First-principles data

When an In atom (bonded to 5 O and 1 H; to 6 O without the defect; 2.30 Å from the defect) at an O vacancy holding one H (charge +1; as H on metal; the missing O was bonded to 2 In, 1 Ga and 1 Zn; nearest metals Ga at 1.8 Å, In at 2.2 Å, In at 2.3 Å, Zn at 2.4 Å and In at 3.6 Å) in amorphous InGaZnO4 (cooled at 270 K/ps) is calculated with r²SCAN (remark: not checked against measurements; a learned potential made the glass; without the cell's charged background, about 0.2 eV higher per unit of positive charge; with the core hole its sign may differ), the In 1s binding energy shift in the initial-state approximation, relative to the In mean in the pristine film is 0.62 eV and the In 1s binding energy shift in the initial-state approximation, relative to the same atom without the defect is 0.53 eV.